AgGaSiS₄ (No. 82) (evaluated at temperature T = 300 K) was studied in r2SCAN meta-GGA, where its lattice thermal conductivity equals 2.8 W/(m K), its isotopically pure lattice thermal conductivity equals 2.8 W/(m K), its lattice thermal conductivity in 100 nm grains equals 1.6 W/(m K), its lattice thermal diffusivity equals 1.7 mm²/s, its isochoric heat capacity equals 1.62 MJ/(m³ K) and its heat capacity weighted anharmonic linewidth percent of frequency equals 2.4.

NaBa₄Ru₃O₁₂ (No. 186) (evaluated at temperature T = 600 K) was studied in r2SCAN meta-GGA, where its lattice thermal conductivity (a) equals 1.3 W/(m K), its lattice thermal conductivity (b) equals 1.3 W/(m K) and its lattice thermal conductivity (c) equals 0.95 W/(m K).

Within r2SCAN+rVV10, ordered AlSb₀.₅As₀.₅ (No. 122) (evaluated at temperature T = 600 K) is found to have a lattice thermal conductivity of 17 W/(m K), an isotopically pure lattice thermal conductivity of 18 W/(m K), a lattice thermal conductivity in 100 nm grains of 7.5 W/(m K), a lattice thermal diffusivity of 11 mm²/s, an isochoric heat capacity of 1.56 MJ/(m³ K) and a heat capacity weighted anharmonic linewidth percent of frequency of 0.68.

Pb₂HgO₂I₂ (No. 12) (evaluated at temperature T = 600 K) was studied in r2SCAN+rVV10, where its lattice thermal conductivity (a) equals 0.97 W/(m K).

Ba₂Cd(BO₃)₂ (No. 12) (evaluated at temperature T = 600 K) was studied in r2SCAN meta-GGA, where its lattice thermal conductivity (a) equals 1.4 W/(m K), its lattice thermal conductivity (b) equals 1.5 W/(m K) and its lattice thermal conductivity (c) equals 1.1 W/(m K).

SnIrS (No. 14) (evaluated at temperature T = 600 K) was studied in r2SCAN meta-GGA, where its lattice thermal conductivity (a) equals 4.4 W/(m K), its lattice thermal conductivity (b) equals 5.3 W/(m K) and its lattice thermal conductivity (c) equals 4.8 W/(m K).

CuGaI3Br (P1) (at 300 K) was studied in r2SCAN+rVV10, where its lattice thermal conductivity equals 0.83 W/(m K), its isotopically pure lattice thermal conductivity equals 0.83 W/(m K), its lattice thermal conductivity in 100 nm grains equals 0.67 W/(m K), its lattice thermal diffusivity equals 0.70 mm²/s, its isochoric heat capacity equals 1.19 MJ/(m³ K) and its heat capacity weighted anharmonic linewidth percent of frequency equals 3.3.

Mg₂SiO₄ (No. 164) (evaluated at temperature T = 300 K) was studied in r2SCAN meta-GGA, where its lattice thermal conductivity equals 9.2 W/(m K), its isotopically pure lattice thermal conductivity equals 9.5 W/(m K), its lattice thermal conductivity in 100 nm grains equals 7.1 W/(m K), its lattice thermal diffusivity equals 3.5 mm²/s, its isochoric heat capacity equals 2.66 MJ/(m³ K) and its heat capacity weighted anharmonic linewidth percent of frequency equals 1.3. Experimentally, Mg2SiO4 (forsterite, Pnma) has a thermal conductivity of 5.03 W/(m K) (293 K).

Within r2SCAN meta-GGA, Cu₂Sc₂Ge₄O₁₃ (No. 11) (evaluated at temperature T = 300 K) is found to have a lattice thermal conductivity (a) of 3.1 W/(m K), a lattice thermal conductivity (b) of 3.1 W/(m K) and a lattice thermal conductivity (c) of 4.6 W/(m K).

K₂Zn₄Mn₂Si₄O₁₅ (No. 44) (evaluated at temperature T = 300 K) was studied in r2SCAN+U, where its lattice thermal conductivity (a) equals 1.2 W/(m K), its lattice thermal conductivity (b) equals 1.0 W/(m K) and its lattice thermal conductivity (c) equals 1.6 W/(m K).

CdSeO₃ (No. 62) (evaluated at temperature T = 300 K) was studied in r2SCAN meta-GGA, where its lattice thermal conductivity (a) equals 3.3 W/(m K), its lattice thermal conductivity (b) equals 3.9 W/(m K) and its lattice thermal conductivity (c) equals 4.3 W/(m K).

Within r2SCAN+rVV10, CaAl₄Te₇ (No. 31) (evaluated at temperature T = 600 K) is found to have a lattice thermal conductivity of 0.81 W/(m K), an isotopically pure lattice thermal conductivity of 0.82 W/(m K), a lattice thermal conductivity in 100 nm grains of 0.65 W/(m K), a lattice thermal diffusivity of 0.69 mm²/s, an isochoric heat capacity of 1.18 MJ/(m³ K) and a heat capacity weighted anharmonic linewidth percent of frequency of 3.5.

Within r2SCAN meta-GGA, GaNbO₄ (No. 30) (evaluated at temperature T = 300 K) is found to have a lattice thermal conductivity (a) of 6.0 W/(m K), a lattice thermal conductivity (b) of 5.7 W/(m K) and a lattice thermal conductivity (c) of 3.6 W/(m K).

Ca₂W₃O₈ (No. 8) (evaluated at temperature T = 300 K) was studied in r2SCAN+U, where its lattice thermal conductivity equals 11 W/(m K), its isotopically pure lattice thermal conductivity equals 11 W/(m K), its lattice thermal conductivity in 100 nm grains equals 5.9 W/(m K), its lattice thermal diffusivity equals 4.3 mm²/s, its isochoric heat capacity equals 2.48 MJ/(m³ K) and its heat capacity weighted anharmonic linewidth percent of frequency equals 1.1.

marcasite-type RuTe₂ (No. 58) (evaluated at temperature T = 600 K) was studied in r2SCAN meta-GGA, where its lattice thermal conductivity (a) equals 11 W/(m K), its lattice thermal conductivity (b) equals 10 W/(m K) and its lattice thermal conductivity (c) equals 13 W/(m K).

YZnPO (No. 166) (evaluated at temperature T = 300 K) was studied in r2SCAN meta-GGA, where its lattice thermal conductivity (a) equals 9.8 W/(m K), its lattice thermal conductivity (b) equals 9.8 W/(m K) and its lattice thermal conductivity (c) equals 6.0 W/(m K).

Within r2SCAN meta-GGA, TlAs₂O₆ (No. 162) (evaluated at temperature T = 300 K) is found to have a lattice thermal conductivity (a) of 8.1 W/(m K), a lattice thermal conductivity (b) of 8.1 W/(m K) and a lattice thermal conductivity (c) of 0.87 W/(m K).

Within r2SCAN+rVV10, DySI (No. 59) (evaluated at temperature T = 300 K) is found to have a lattice thermal conductivity of 2.2 W/(m K), an isotopically pure lattice thermal conductivity of 2.3 W/(m K), a lattice thermal conductivity in 100 nm grains of 1.8 W/(m K), a lattice thermal diffusivity of 1.9 mm²/s, an isochoric heat capacity of 1.16 MJ/(m³ K) and a heat capacity weighted anharmonic linewidth percent of frequency of 1.9.

MgMnO₃ (No. 148) (evaluated at temperature T = 300 K) was studied in r2SCAN+U, where its lattice thermal conductivity (a) equals 24 W/(m K), its lattice thermal conductivity (b) equals 24 W/(m K) and its lattice thermal conductivity (c) equals 18 W/(m K).

Within r2SCAN meta-GGA, trigonal LaF₃ (evaluated at temperature T = 300 K) is found to have a lattice thermal conductivity of 1.5 W/(m K), an isotopically pure lattice thermal conductivity of 1.5 W/(m K), a lattice thermal conductivity in 100 nm grains of 1.4 W/(m K), a lattice thermal diffusivity of 0.55 mm²/s, an isochoric heat capacity of 2.69 MJ/(m³ K) and a heat capacity weighted anharmonic linewidth percent of frequency of 7.9. In the lab, it shows a thermal conductivity of 5.4 W/(m K) (274 K).

Within r2SCAN+rVV10, TlNdSe2 (R-3m) (at 300 K) is found to have a lattice thermal conductivity (a) of 1.7 W/(m K), a lattice thermal conductivity (b) of 1.7 W/(m K) and a lattice thermal conductivity (c) of 1.2 W/(m K).

BiCrSnO₆ (No. 102) (evaluated at temperature T = 300 K) was studied in r2SCAN+U, where its lattice thermal conductivity (a) equals 20 W/(m K), its lattice thermal conductivity (b) equals 20 W/(m K) and its lattice thermal conductivity (c) equals 22 W/(m K).

SrCuScTe2Se (Cmcm) (at 600 K) was studied in r2SCAN+rVV10, where its lattice thermal conductivity (a) equals 1.6 W/(m K), its lattice thermal conductivity (b) equals 0.88 W/(m K) and its lattice thermal conductivity (c) equals 1.1 W/(m K).

Within r2SCAN meta-GGA, Y₂HfO₅ (No. 63) (evaluated at temperature T = 600 K) is found to have a lattice thermal conductivity (a) of 5.4 W/(m K), a lattice thermal conductivity (b) of 3.7 W/(m K) and a lattice thermal conductivity (c) of 5.6 W/(m K).